Calculated properties

| Compound | Symmetry | Case | Theory | ħω_p (Drude) [eV] |
|---|---|---|---|---|
| CaScO2 | R-3m | wavelength: 633, thickness: 10 | r2SCAN, from the optical spectrum | 5.06 |